SiH3 adsorbed on Si(100)-(2×1), with one Cl on each dimer atom, coverage 0.85 per nm², intact
functional: HSE06-D3//r²SCAN+rVV10
remark: not checked against measurements; a self-trapped state could be lower; the gap nearly closes, so it's sensitive to the cell and method; at best metastable, as a reacted form is lower in r2SCAN+rVV10
adsorption energy (negative if bound): -0.58 eV